First-principles data

formula, space group, functional, formation enthalpy [eV per atom]
Na6SbPS8, P-4, MACE-MPA-0 (machine-learned potential), -0.8